DFT results

Task: estimate the DFT-PBEsol result for Ir₂AsPO₈ (space group Imm2) (remark: doubtful).
Answer: heat of formation -1.1 eV/atom

Q: What does DFT (LDA) give for TaNb₂Se₆H₃ (space group Cm)?
A: The heat of formation is -0.9 eV/atom.

Task: estimate the DFT-PBEsol result for Pb₂CrO₄ (space group I4/mmm).
Answer: heat of formation -1.4 eV/atom

Q: What does SOGGA11 give for InLaCuGa2 (space group I-4m2)?
A: The heat of formation is -0.5 eV/atom.